Calculated properties

PBE+D3(BJ) predicts that ordered GaTe0.25Se0.5S0.25 (P3m1, No. 156) (+0.5% [11-20] uniaxial strain) has an orientationally averaged effective hole mass (harmonic average) of 0.262 m_0, a strain energy of 0.126 meV per atom and a uniaxial normal stress (compression negative) of 0.401 GPa.
PBEsol gives ordered Ge0.5Si0.5O2 (P21, No. 4) (+1.6% [001] uniaxial strain) (remark: doubtful) an orientationally averaged effective hole mass (harmonic average) of 2.774 m_0.
LDA gives ordered In0.75Ga0.25Se0.625S0.375 (P3m1, No. 156) (remark: doubtful: the gap is so narrow that the bands may be inverted) an orientationally averaged effective hole mass (harmonic average) of 0.104 m_0.
PBE+D3(BJ) gives PbMgBr2I2 (Pmm2) (remark: doubtful) an orientationally averaged effective hole mass (harmonic average) of 1.457 m_0.
GFN1-xTB (tight binding) predicts that W4SeS7 (Cm) (-2% biaxial strain in the (100) plane) (remark: doubtful: it relaxed to a cell whose proportions differ from the given one's by over 8%) has an orientationally averaged effective hole mass (harmonic average) of 0.788 m_0, a strain energy of 10.62 meV per atom and a mean biaxial stress (tension positive) of -5.074 GPa.
PBE gives AlGaMg3O6 (R3m, No. 160) (+0.5% [0001] uniaxial strain) (remark: doubtful) an orientationally averaged effective hole mass (harmonic average) of 2.926 m_0.
PBEsol gives HfZr2SiO8 (Pm) an orientationally averaged effective hole mass (harmonic average) of 2.034 m_0.
LDA gives HfSiO4 (P-421m) (at 5 GPa) an orientationally averaged effective hole mass (harmonic average) of 2.095 m_0.
AM05 gives ordered Ge0.1875Si0.8125 (Cm, No. 8) (+1% [100] uniaxial strain) an orientationally averaged effective hole mass (harmonic average) of 0.175 m_0.
PBEsol+D3(BJ) predicts that Ge2N2O (Imm2) (-1.5% uniaxial strain along [010]) (remark: doubtful) has an orientationally averaged effective hole mass (harmonic average) of 1.450 m_0.
r2SCAN gives BaHfO6SnSr (Pmmm, No. 47) (-1.6% [010] uniaxial strain) (remark: doubtful) an orientationally averaged effective hole mass (harmonic average) of 1.199 m_0.
LDA gives ordered Ga0.5Al0.5As (Cm, No. 8) (biaxial ε∥ = +1%, (001) plane) an orientationally averaged effective hole mass (harmonic average) of 0.150 m_0.
r2SCAN predicts that Ba2H3NO6 (P-62m, No. 189) (uniaxial strain ∥ [0001]: +2%, transverse dimensions constant) (remark: doubtful) has an orientationally averaged effective hole mass (harmonic average) of 1.484 m_0.
PBE+D3(BJ) gives ZrSSe (P3m1) an orientationally averaged effective hole mass (harmonic average) of 0.319 m_0, a GH of 27.49 GPa, a polycrystalline Young's modulus (Hill) of 66.75 GPa, a C11 of 125.3 GPa and a C12 of 25.32 GPa.
LDA predicts that MoSeTe (P-6m2) has an orientationally averaged effective hole mass (harmonic average) of 0.771 m_0, a GH of 41.44 GPa, a polycrystalline Young's modulus (Hill) of 99.62 GPa, a C11 of 166.3 GPa and a C12 of 39.73 GPa.
mBJ predicts that GeHf5N8 (I-4, No. 82) has an orientationally averaged effective hole mass (harmonic average) of 1.721 m_0.